Simulation summary

compound; space group; case; theory; surface energy [J/m2]
B2 RuAl; Pm-3m; (110) surface, 6.3 Å film; PBEsol; 2.53
(10-10)-oriented CsCdBr3 surface; P63/mmc; 6.8 Å film; PBE; 0.07
(100)-oriented TiPdSi2 surface; Pmn21; 5.9 Å film; PET-MAD-S 1.6 (machine-learned potential); 1.40
(11-20)-oriented KInS2 surface; R-3m; 3.9 Å film; PBEsol; 0.20